Task: estimate the PBEsol result for a native W interstitial in pentatungsten trisilicide (W₅Si₃) [I4/mcm] (remark: not checked against measurements; its lowest form is W on Si's site plus Si interstitial).
Answer: effective defect formation energy in the stoichiometric compound at 300 °C 5.12 eV and E_bind for W on Si's site and Si interstitial (positive if bound) 0.68 eV